Computed values

With ωB97M-V//ωB97X-D3(BJ), we obtain for gaseous Sc(NEtMe)2(OH) (name: bis(ethylmethylamido)(hydroxo)scandium) a N 2p component of the MO emptied upon vertical ionization of 71 %, a H 1s component of the MO emptied upon vertical ionization of 18 %, a Sc 3d component of the MO emptied upon vertical ionization of 5 % and a r.m.s. radius of the orbital that loses an electron on vertical ionisation of 1.6 angstrom.
With ωB97M-V//ωB97X-D3(BJ), we obtain for gaseous S(NMe2)2 (name: bis(dimethylamido)sulfur) a N 2p component of the MO emptied upon vertical ionization of 77 %, a H 1s component of the MO emptied upon vertical ionization of 18 % and a r.m.s. radius of the orbital that loses an electron on vertical ionisation of 2.0 angstrom.